G0W0 from r2SCAN run on ErAgP2Se6 in #163 (remark: 4f levels left out) finished: minimum direct G0W0 band gap (r2SCAN starting point) = 2.90 eV, ΔEg (direct minus fundamental, G0W0 from r²SCAN) = 0.12 eV
r2SCAN meta-GGA run on KNaTi2O5 in #67 finished: ΔEf = -2.85 eV atom⁻¹
r2SCAN+rVV10 run on TiMn5Ga3Sn in Pm finished: magnetic moment per atom = 1.53 μ_B/atom
DFT (PBE) run on potassium chromium disulfide in #227 finished: calculated electronic band gap = 1.08 eV